At the DD-PBE0 on HSE06 geometries level, C on Si's site next to O on C's site in 3C-SiC [F-43m] (3C polytype, charge +1, spin 1/2, about C3v symmetry, nucleus: Si with 4 C at 1.87 to 1.94 Å, 3.05 Å from the atom with the most spin, mean of 6 alike) shows a net spin within the atom's Voronoi cell of 0.019 electrons.
According to harmonic transition-state theory on RPBE//rev-vdW-DF2, H2* → 2 H* on CHC-precovered Rh(111) (4.0 CHC/nm²) (slab cell with a surface area of 1.01 nm²) (remark: the surface itself rearranges) has a base-10 logarithm of the per-site reverse rate constant in s⁻¹ at 300 °C and unit coverages of 5.9 and a log10(reaction probability per collision from the gas) at 300 °C, site blocking by the layer ignored of -1.7.
According to HSE06 on r2SCAN geometries, an O atom (bonded to 1 Ga and 2 Zn; 3.51 Å from the defect) at an O vacancy with one H 4.0 Å away (charge -1; as H on metal; the missing O was bonded to 1 Ga and 2 Zn; the metals nearest to the vacant site are Zn at 1.4 Å, Zn at 1.7 Å, Ga at 2.1 Å, Ga at 3.1 Å and Zn at 3.2 Å) in amorphous Ga-Zn oxide (Ga:Zn = 1:2) (remark: such values missed their lab check; a learned potential made the glass; metals trap two of the electrons, and in HSE06 such forms are almost never as stable as charge +1) has a C_Q(¹⁷O) of 5.01 MHz.
According to LAK ΔSCF on r2SCAN geometries, an O atom (neighbours Zn at 1.99 Å (which has 4 O), In at 2.10 Å (6 O), In at 2.11 Å (6 O), In at 2.21 Å (4 O); 2.76 Å from the defect) at an O vacancy holding one H (charge -1; as H on metal; the missing O was bonded to 4 In; nearest metals In at 2.0 Å, In at 2.0 Å, In at 2.5 Å, In at 2.5 Å and Zn at 3.4 Å) in amorphous oxide with a metal composition of In:Ga:Zn = 10:1:1 (remark: not checked against measurements; a learned potential made the glass; it may ionize in a larger cell; metals trap two of the electrons, and in HSE06 such forms are almost never as stable as charge +1; without the cell's charged background, about 0.2 eV higher per unit of positive charge) has a core-electron binding energy shift ΔCEBE of O 1s from the O mean in the defect-free film of -0.10 eV.